Calculated properties

Task: estimate the rev-vdW-DF2 result for trifluoroacetylacetone (enol) adsorbed on bare Mo(110) (undissociated, 0.89 molecules/nm²).
Answer: d_min(C_ads-Mo_surf) 2.17 Å